crystal, space group, theory, result
monoclinic CsRb3Ag2As2, Pm, r2SCAN+rVV10, "electrons per atom (filled shells, Cs 5p) 6.0; band centre from the valence band top (filled shells, Cs 5p) -9.44 eV; electrons per atom (filled shells, Rb 4p) 6.0; band centre from the valence band top (filled shells, Rb 4p) -12.13 eV; electrons per atom (filled shells, Ag 4d) 9.8; band centre from the valence band top (filled shells, Ag 4d) -3.99 eV"
tetragonal VRh5Zn2, I4/mmm, r²SCAN, interband ε2 (3 eV) 18; interband ε2 (5 eV) 5.6
tetragonal Ra2PbO4, I4/mmm, r²SCAN, mean Bader charge (Ra) 1.60 e; mean Bader charge (Pb) 2.05 e; mean Bader charge (O) -1.31 e
Rh5Zn, Cmmm, r²SCAN, absorption of a small sphere in water (400 to 700 nm) 8.6 μm²/μm³; absorption of a small sphere in water (700 to 1350 nm) 1.9 μm²/μm³